We ran optB88-vdW on a (110)-oriented surface of La-Y-In-Ga compound LaYInGa in F4̄3m (d_slab = 10.5 Å) and found that its density of states within about 0.2 eV of the Fermi level is 0.760 states/eV per atom.